With DFT (r2SCAN), we obtain for quaternary Heusler MnFeCoSi a first-neighbor distance r(Fe–Co) of 2.44 Å, a first-neighbor distance r(Mn–Fe) of 2.44 Å and a first-neighbor distance r(Mn–Si) of 2.44 Å.

Calculations on K₂SrThTe₄ [P2/m, No. 10] with r2SCAN+rVV10 yield a first-neighbor distance r(Th–Te) of 3.11 Å, a first-neighbor distance r(Sr–Te) of 3.30 Å and a first-neighbor distance r(K–Te) of 3.44 Å.

Calculations on Rb₆HgF₁₂ [R-3, No. 148] with DFT (r2SCAN) yield a F–F nearest-neighbor distance of 1.97 Å, a first-neighbor distance r(Hg–F) of 2.20 Å and a first-neighbor distance r(Rb–F) of 2.75 Å.

With DFT (r2SCAN), we obtain for ZnIn2S4 [P-42m] a first-neighbor distance r(Zn–S) of 2.35 Å and a first-neighbor distance r(In–S) of 2.48 Å.

With DFT (r2SCAN), we obtain for Ti₂FeIrSb₂ [R3m, No. 160] a first-neighbor distance r(Fe–Sb) of 2.54 Å, a first-neighbor distance r(Ti–Fe) of 2.60 Å and a first-neighbor distance r(Ti–Ir) of 2.62 Å.

With DFT (r2SCAN), we obtain for MnPt₃Zn₄ [I4/mmm, No. 139] a first-neighbor distance r(Pt–Zn) of 2.59 Å and a first-neighbor distance r(Mn–Zn) of 2.66 Å.

Calculations on Mn₅Co₆Sb [Immm, No. 71] with DFT (r2SCAN) yield a first-neighbor distance r(Mn–Co) of 2.44 Å and a first-neighbor distance r(Co–Sb) of 2.54 Å.

Calculations on La2RuGa2Ge4 [I4/mmm] with DFT (r2SCAN) yield a first-neighbor distance r(Ru–Ge) of 2.53 Å, a first-neighbor distance r(Ru–Ga) of 2.55 Å and a first-neighbor distance r(La–Ge) of 3.18 Å.

Calculations on C14H13CuN2O6P [P-1] with r2SCAN+rVV10 yield a first-neighbor distance r(H–O) of 0.97 Å, a first-neighbor distance r(H–C) of 1.08 Å, a first-neighbor distance r(C–O) of 1.26 Å, a first-neighbor distance r(N–C) of 1.32 Å, a C–C nearest-neighbor distance of 1.36 Å and a first-neighbor distance r(P–O) of 1.51 Å.

With r2SCAN+rVV10, we obtain for Cs2Ca2BiSb [P4mm] a first-neighbor distance r(Ca–Sb) of 3.17 Å, a first-neighbor distance r(Ca–Bi) of 3.21 Å, a first-neighbor distance r(Cs–Bi) of 3.91 Å and a first-neighbor distance r(Cs–Sb) of 3.93 Å.

Calculations on Ca₄Pt₂Zn₃ [C2/m, No. 12] with DFT (r2SCAN) yield a first-neighbor distance r(Pt–Zn) of 2.57 Å and a first-neighbor distance r(Ca–Pt) of 2.88 Å.

With r2SCAN+rVV10, we obtain for C₉H₁₀AgNO₂ [P2₁, No. 4] a first-neighbor distance r(N–H) of 1.02 Å, a first-neighbor distance r(C–H) of 1.08 Å, a first-neighbor distance r(C–O) of 1.25 Å, a C–C nearest-neighbor distance of 1.39 Å and a first-neighbor distance r(Ag–N) of 2.13 Å.

With DFT (r2SCAN), we obtain for Sc₂MgGe₂ [P4/mbm, No. 127] a Ge–Ge nearest-neighbor distance of 2.47 Å, a first-neighbor distance r(Mg–Ge) of 2.75 Å and a first-neighbor distance r(Sc–Ge) of 2.78 Å.

With DFT (r2SCAN), we obtain for Sc₄MgZnAl₂ [R-3m, No. 166] a first-neighbor distance r(Sc–Zn) of 2.83 Å, a first-neighbor distance r(Sc–Al) of 2.89 Å and a first-neighbor distance r(Sc–Mg) of 3.00 Å.

Calculations on ScRu₂Sb [Fm-3m, No. 225] with DFT (r2SCAN) yield a first-neighbor distance r(Ru–Sb) of 2.75 Å and a first-neighbor distance r(Sc–Ru) of 2.75 Å.

With DFT (r2SCAN), we obtain for LuCu3S3 [R-3] a first-neighbor distance r(Cu–S) of 2.30 Å and a first-neighbor distance r(Lu–S) of 2.69 Å.